crystal  space group  system  functional  remark  specific surface energy [J m-2]
RuPd2NiGe2  P-4m2  (001) surface, 12.8 Å film  r2SCAN meta-GGA  doubtful: it includes the strain energy of another functional's geometry  1.30